Simulation summary

HSE06-D3(BJ)//r2SCAN+rVV10 run on amorphous SiO2 with a surface F density of 4.1 nm⁻², inhibitor layer of (dimethylamino)trimethylsilane (bound by SiMe3(NMe2) → SiC3H9* + C2H6N*, opening a bond of the surface), 1.45 nm² periodic slab model (remark: r2SCAN+rVV10 missed its lab check on layers' densities and losses; one more molecule would fit; one patch of a glass that a learned potential made; sensitive to the site; the slab has a lower form; this layer may not form) finished: saturation packing density, limited by available sites or by a loss of over 1.5 eV in energy gain relative to the first molecule = 0.7 molecules per nm²